First-principles data

Al(C₂H₅)₂ + RuCl₂(CO)₃ → Al(C₂H₅)₂Cl + RuCl(CO)₃ reaction with all species adsorbed on Al-terminated RuAl(100) | optB88-vdW//rev-vdW-DF2 (remark: the same calculation in rev-vdW-DF2 missed its lab check; close to its periodic image, so may depend on the cell's size; no saddle, as the path falls straight to the products) | energy of the highest point on the proposed path relative to the reactants adsorbed separately 0.34 eV
surface reaction CH$_{3}$OH(ads) + O(ads) → CH$_{3}$O(ads) + OH(ads) on Mo(321) | RPBE//rev-vdW-DF2 (remark: a lower minimum lies just before the saddle; no saddle was found on the path) | energy of the highest point on the proposed path relative to the reactants adsorbed separately 0.10 eV
reaction ScCp2Cl* + H* → ScCp2* + HCl* on Al/Sc-terminated Al3Sc(111) | r2SCAN+rVV10//rev-vdW-DF2 (remark: the same calculation in rev-vdW-DF2 missed its lab check; probably too high; no saddle, and the path may rise further) | energy of the highest point on the proposed path relative to the reactants adsorbed separately 2.11 eV
surface reaction RhCl(CO)$_{2}$(ads) + H(ads) → Rh(CO)$_{2}$(ads) + HCl(ads) on Rh(111) bearing 11.9 preadsorbed H per nm², 1.01 nm² cell | rev-vdW-DF2 (remark: this method missed its lab check on clean surfaces' barriers; no saddle was found on the path) | energy of the highest point on the proposed path relative to the reactants adsorbed separately 1.38 eV
reaction of adsorbed H$_{2}$ with adsorbed Cl to give adsorbed HCl and adsorbed H on the (100) surface of CoSi terminated by both Co and Si | optB88-vdW//rev-vdW-DF2 (remark: the same calculation in rev-vdW-DF2 missed its lab check; no saddle was found on the path; the top lies below the separated reactants or products) | energy of the highest point on the proposed path relative to the reactants adsorbed separately 1.12 eV
Langmuir–Hinshelwood step TiBr* + H* → Ti* + HBr* on the N/Ti-terminated (100) face of TiN | RPBE//rev-vdW-DF2 (remark: freeing the products takes more than this barrier; no saddle, and the path may rise further; a reactant or product has no intact minimum) | energy of the highest point on the proposed path relative to the reactants adsorbed separately 2.15 eV
surface reaction WO$_{2}$Cl$_{2}$(ads) + H(ads) → WO$_{2}$Cl(ads) + HCl(ads) on W(110) | rev-vdW-DF2 (remark: this method missed its lab check; a pose with a barely broken bond is lower; probably too high; no saddle, and the path may rise further) | energy of the highest point on the proposed path relative to the reactants adsorbed separately 2.07 eV
Langmuir–Hinshelwood reaction of TaI$_{2}$* with H* yielding TaI* and HI* on N-terminated epsilon-TaN(10-11) | rev-vdW-DF2 (remark: this method missed its lab check; no saddle, and the path may rise further) | energy of the highest point on the proposed path relative to the reactants adsorbed separately 3.02 eV
AlCl + H → Al + HCl (all species adsorbed on Ir(111)) | r2SCAN+rVV10//rev-vdW-DF2 (remark: the same calculation in rev-vdW-DF2 missed its lab check; no saddle was found on the path) | energy of the highest point on the proposed path relative to the reactants adsorbed separately 2.44 eV
Cl* + HI* → I* + HCl* on Cu(111) | RPBE//rev-vdW-DF2 (remark: no saddle, as the path falls straight to the products; the top lies below the separated reactants or products) | energy of the highest point on the proposed path relative to the reactants adsorbed separately -0.04 eV
reaction Ru(cymene)* + O* → Ru(cyclo[C(CH(CH3)2)CHCHC(CH2)CHCH])* + OH* on Ru(0001), cymene: p-cymene | optB88-vdW//rev-vdW-DF2 (remark: the same calculation in rev-vdW-DF2 missed its lab check; no saddle, and the path may rise further) | energy of the highest point on the proposed path relative to the reactants adsorbed separately 1.49 eV
Langmuir–Hinshelwood step CoCl* + H* → Co* + HCl* on the Al/Co-terminated (110) face of CoAl | RPBE//rev-vdW-DF2 (remark: the program warned about an electronic state; no saddle was found on the path; the top lies below the separated reactants or products) | energy of the highest point on the proposed path relative to the reactants adsorbed separately 1.83 eV